| Crystal | Space group | Case | Functional | Lowest ω_opt(Γ) (< 0 if imaginary) [1/cm] |
|---|---|---|---|---|
| tetragonal Nb4N5 (niobium nitride) | I4/m | uniaxial [100] strain of +0.75% | DFT-PBEsol | 133.5 |
| monoclinic Sn2CSi | C2 | - | DFT-PBEsol | 27.61 |